First-principles data

Calculations on germanium on the aluminum site in SrBi2Al2O7 (space group R32) (site fraction 1/8) with PBEsol+D3 (remark: doubtful: it includes the strain energy of another functional's geometry) yield an energy of substitution of 4.4 eV.
With vdW-DF-cx, we obtain for silver on the zinc site in ZnCdTe2 (space group R3m) (site fraction 1/7) (remark: doubtful: it includes the strain energy of another functional's geometry) an energy of substitution of 1.2 eV.
With r2SCAN meta-GGA, we obtain for sulfur on the oxygen site in tetragonal spinel nickel rhodite (site fraction 1/16) (remark: doubtful: the reference from which the result counts may be unsound) an energy of substitution of 0.0 eV.
Calculations on zinc on the copper site (site 2 of 4) in Y3Cu8Ga (space group Cm) (site fraction 1/24) with HSE06 hybrid DFT (remark: doubtful: it includes the strain energy of another functional's geometry) yield an energy of substitution of -0.3 eV.
With HSE06 hybrid DFT, we obtain for Zn substituting for Li in RbLiMoO4 (space group Cc) (1 in 4) an energy of substitution of 3.2 eV.
With DFT (PBEsol), we obtain for Se substituting for S (site 3 of 3) in Zn6S5Te (space group R3) (1 in 20) an energy of substitution of 0.4 eV.
With HSE06 hybrid DFT, we obtain for zinc on the silver site in BaCaAg2As2 (space group P-3m1) (site fraction 1/8) (remark: doubtful: it includes the strain energy of another functional's geometry) an energy of substitution of 0.6 eV.
Calculations on zirconium on the titanium site (site 4 of 4) in HfTi4NbN6 (space group Pm) (site fraction 1/8) with HSE06 hybrid DFT yield an energy of substitution of 0.2 eV.